Simulation summary

Ba2MnS4 [Pnma] by r²SCAN+rVV10 => normalized volume derivative of the magnetic moment, (V/M)(dM/dV) 0.21, hydrostatic bulk modulus 42.3 GPa
ErFe4Al8 [I4/mmm] by r2SCAN (remark: 4f moments left out) => normalized volume derivative of the magnetic moment, (V/M)(dM/dV) 1.54, hydrostatic bulk modulus 120 GPa